Computed values

With r²SCAN+rVV10, we obtain for V2Se3S in P-6m2 a plasma frequency of 0.49 eV, a rms Fermi velocity of 1.59 ×10⁵ m/s, a resistivity times mean free path of 354 ×10⁻¹⁶ Ω m², a lowest plasma frequency of 0.28 eV, a highest plasma frequency of 0.57 eV and a resistivity times mean free path along best axis of 269 ×10⁻¹⁶ Ω m².

With r2SCAN meta-GGA, we obtain for ScTi2AlN in P4/mmm a plasma frequency of 3.52 eV, a rms Fermi velocity of 2.98 ×10⁵ m/s, a resistivity times mean free path of 12.7 ×10⁻¹⁶ Ω m², a lowest plasma frequency of 3.33 eV, a highest plasma frequency of 3.88 eV and a resistivity times mean free path along best axis of 11.4 ×10⁻¹⁶ Ω m².

Calculations on La2FeSn4 in No. 38 with r2SCAN meta-GGA yield a plasma frequency of 2.01 eV, a rms Fermi velocity of 3.06 ×10⁵ m/s, a resistivity times mean free path of 40.5 ×10⁻¹⁶ Ω m², a lowest plasma frequency of 1.35 eV, a highest plasma frequency of 2.90 eV and a resistivity times mean free path along best axis of 21.0 ×10⁻¹⁶ Ω m².

With r²SCAN+rVV10, we obtain for Y4BiAs2Te in No. 10 a plasma frequency of 3.47 eV, a rms Fermi velocity of 6.99 ×10⁵ m/s, a resistivity times mean free path of 28.8 ×10⁻¹⁶ Ω m², a lowest plasma frequency of 3.19 eV, a highest plasma frequency of 3.64 eV and a resistivity times mean free path along best axis of 27.0 ×10⁻¹⁶ Ω m².

Calculations on LaZnGa6 in No. 123 with r2SCAN meta-GGA yield a plasma frequency of 5.96 eV, a rms Fermi velocity of 9.90 ×10⁵ m/s, a resistivity times mean free path of 14.7 ×10⁻¹⁶ Ω m², a lowest plasma frequency of 3.18 eV, a highest plasma frequency of 6.95 eV and a resistivity times mean free path along best axis of 11.1 ×10⁻¹⁶ Ω m².

Calculations on U2N2Se in No. 164 with r2SCAN meta-GGA yield a plasma frequency of 0.97 eV, a rms Fermi velocity of 0.90 ×10⁵ m/s, a resistivity times mean free path of 51.3 ×10⁻¹⁶ Ω m², a lowest plasma frequency of 0.18 eV, a highest plasma frequency of 1.18 eV and a resistivity times mean free path along best axis of 34.7 ×10⁻¹⁶ Ω m².

With r2SCAN meta-GGA, we obtain for Ti4Ni15Pd in No. 123 a plasma frequency of 2.78 eV, a rms Fermi velocity of 2.47 ×10⁵ m/s, a resistivity times mean free path of 20.7 ×10⁻¹⁶ Ω m², a lowest plasma frequency of 1.80 eV, a highest plasma frequency of 3.15 eV and a resistivity times mean free path along best axis of 15.4 ×10⁻¹⁶ Ω m².

With r²SCAN+rVV10, we obtain for Ca6PtAs2 in P-62m a plasma frequency of 1.57 eV, a rms Fermi velocity of 2.38 ×10⁵ m/s, a resistivity times mean free path of 58.5 ×10⁻¹⁶ Ω m², a lowest plasma frequency of 0.78 eV, a highest plasma frequency of 2.48 eV and a resistivity times mean free path along best axis of 27.8 ×10⁻¹⁶ Ω m².

Calculations on Rb3CaCe2S6 in No. 12 with r²SCAN+rVV10 yield a plasma frequency of 0.13 eV, a rms Fermi velocity of 0.11 ×10⁵ m/s, a resistivity times mean free path of 375 ×10⁻¹⁶ Ω m², a lowest plasma frequency of 0.02 eV, a highest plasma frequency of 0.19 eV and a resistivity times mean free path along best axis of 170 ×10⁻¹⁶ Ω m².

With r2SCAN meta-GGA, we obtain for TiTaMnCo in No. 99 a plasma frequency of 4.06 eV, a rms Fermi velocity of 3.78 ×10⁵ m/s, a resistivity times mean free path of 12.2 ×10⁻¹⁶ Ω m², a lowest plasma frequency of 3.92 eV, a highest plasma frequency of 4.33 eV and a resistivity times mean free path along best axis of 10.6 ×10⁻¹⁶ Ω m².

Calculations on La5Mg4Sn in No. 123 with r2SCAN meta-GGA yield a plasma frequency of 2.29 eV, a rms Fermi velocity of 2.85 ×10⁵ m/s, a resistivity times mean free path of 30.0 ×10⁻¹⁶ Ω m², a lowest plasma frequency of 0.96 eV, a highest plasma frequency of 2.71 eV and a resistivity times mean free path along best axis of 21.5 ×10⁻¹⁶ Ω m².

With r2SCAN meta-GGA, we obtain for MgGa2Al in No. 62 a plasma frequency of 5.30 eV, a rms Fermi velocity of 7.98 ×10⁵ m/s, a resistivity times mean free path of 14.9 ×10⁻¹⁶ Ω m², a lowest plasma frequency of 3.55 eV, a highest plasma frequency of 6.47 eV and a resistivity times mean free path along best axis of 10.7 ×10⁻¹⁶ Ω m².

With r²SCAN+rVV10, we obtain for Sr2Ca4Bi3F2 in No. 139 a plasma frequency of 1.77 eV, a rms Fermi velocity of 2.60 ×10⁵ m/s, a resistivity times mean free path of 43.9 ×10⁻¹⁶ Ω m², a lowest plasma frequency of 0.71 eV, a highest plasma frequency of 2.11 eV and a resistivity times mean free path along best axis of 31.7 ×10⁻¹⁶ Ω m².

Calculations on Pd6PtAu3 in No. 55 with r2SCAN meta-GGA yield a plasma frequency of 4.70 eV, a rms Fermi velocity of 3.72 ×10⁵ m/s, a resistivity times mean free path of 10.4 ×10⁻¹⁶ Ω m², a lowest plasma frequency of 3.68 eV, a highest plasma frequency of 5.57 eV and a resistivity times mean free path along best axis of 7.18 ×10⁻¹⁶ Ω m².

Calculations on Ba2Ni5Ge3 in No. 72 with r2SCAN meta-GGA yield a plasma frequency of 2.55 eV, a rms Fermi velocity of 2.87 ×10⁵ m/s, a resistivity times mean free path of 23.8 ×10⁻¹⁶ Ω m², a lowest plasma frequency of 0.78 eV, a highest plasma frequency of 3.87 eV and a resistivity times mean free path along best axis of 11.0 ×10⁻¹⁶ Ω m².

Calculations on Mg4RhPd3 in No. 166 with r2SCAN meta-GGA yield a plasma frequency of 5.31 eV, a rms Fermi velocity of 8.57 ×10⁵ m/s, a resistivity times mean free path of 17.2 ×10⁻¹⁶ Ω m², a lowest plasma frequency of 5.28 eV, a highest plasma frequency of 5.35 eV and a resistivity times mean free path along best axis of 17.1 ×10⁻¹⁶ Ω m².

With r2SCAN meta-GGA, we obtain for Y2MnNiAl4 in No. 38 a plasma frequency of 2.64 eV, a rms Fermi velocity of 3.98 ×10⁵ m/s, a resistivity times mean free path of 31.2 ×10⁻¹⁶ Ω m², a lowest plasma frequency of 1.62 eV, a highest plasma frequency of 3.03 eV and a resistivity times mean free path along best axis of 24.3 ×10⁻¹⁶ Ω m².

With r²SCAN+rVV10, we obtain for Cs3Ru2OCl10 in I4/mmm a plasma frequency of 0.59 eV, a rms Fermi velocity of 0.83 ×10⁵ m/s, a resistivity times mean free path of 120 ×10⁻¹⁶ Ω m², a lowest plasma frequency of 0.03 eV, a highest plasma frequency of 0.73 eV and a resistivity times mean free path along best axis of 80.0 ×10⁻¹⁶ Ω m².

With r2SCAN meta-GGA, we obtain for Sc3Zn3O in No. 227 a plasma frequency of 1.69 eV, a rms Fermi velocity of 1.69 ×10⁵ m/s and a resistivity times mean free path of 32.4 ×10⁻¹⁶ Ω m².

With r2SCAN meta-GGA, we obtain for TiIrCu in No. 63 a plasma frequency of 3.65 eV, a rms Fermi velocity of 3.11 ×10⁵ m/s, a resistivity times mean free path of 13.5 ×10⁻¹⁶ Ω m², a lowest plasma frequency of 3.05 eV, a highest plasma frequency of 4.11 eV and a resistivity times mean free path along best axis of 12.2 ×10⁻¹⁶ Ω m².

With r2SCAN meta-GGA, we obtain for CuAg2Zn3 in C2/m a plasma frequency of 8.32 eV, a rms Fermi velocity of 12.3 ×10⁵ m/s, a resistivity times mean free path of 9.05 ×10⁻¹⁶ Ω m², a lowest plasma frequency of 8.08 eV, a highest plasma frequency of 8.66 eV and a resistivity times mean free path along best axis of 8.85 ×10⁻¹⁶ Ω m².

With r2SCAN meta-GGA, we obtain for ordered CaMg0.75Zn0.25 in No. 123 a plasma frequency of 5.21 eV, a rms Fermi velocity of 6.44 ×10⁵ m/s, a resistivity times mean free path of 12.7 ×10⁻¹⁶ Ω m², a lowest plasma frequency of 5.18 eV, a highest plasma frequency of 5.26 eV and a resistivity times mean free path along best axis of 12.6 ×10⁻¹⁶ Ω m².

With r2SCAN meta-GGA, we obtain for YMnGe in P4/nmm a plasma frequency of 0.53 eV, a rms Fermi velocity of 1.10 ×10⁵ m/s, a resistivity times mean free path of 209 ×10⁻¹⁶ Ω m², a lowest plasma frequency of 0.48 eV, a highest plasma frequency of 0.62 eV and a resistivity times mean free path along best axis of 161 ×10⁻¹⁶ Ω m².

Calculations on Ba8RhIn2 in C2/m with r2SCAN meta-GGA yield a plasma frequency of 1.37 eV, a rms Fermi velocity of 2.04 ×10⁵ m/s, a resistivity times mean free path of 60.0 ×10⁻¹⁶ Ω m², a lowest plasma frequency of 0.99 eV, a highest plasma frequency of 1.62 eV and a resistivity times mean free path along best axis of 44.9 ×10⁻¹⁶ Ω m².